Simulation summary

MgBiS2Br (C2/m)
functional: PBEsol
Voigt–Reuss–Hill shear modulus: 25.74 GPa
isotropic Young's modulus in the Voigt–Reuss–Hill (VRH) scheme: 64.52 GPa
ν_H: 0.253
polycrystalline longitudinal sound velocity: 3.797 km s⁻¹
transverse elastic wave velocity in the polycrystal: 2.183 km s⁻¹
Debye temperature Θ_D from the average sound velocity: 253.1 K

Ag2GaAlO4 (Pnnm)
functional: PBEsol
Voigt–Reuss–Hill shear modulus: 56.35 GPa
isotropic Young's modulus in the Voigt–Reuss–Hill (VRH) scheme: 151.6 GPa
ν_H: 0.345
polycrystalline longitudinal sound velocity: 5.907 km s⁻¹
transverse elastic wave velocity in the polycrystal: 2.872 km s⁻¹

Ti2InN MAX phase
functional: PBEsol
computed VBM–CBM gap: 0.00 eV
expt.: band gap 0 eV (Cr2AlC type, a metal, no gap)

Y2SnMoO8 (I-4)
functional: r2SCAN
computed minimum direct band gap: 2.956 eV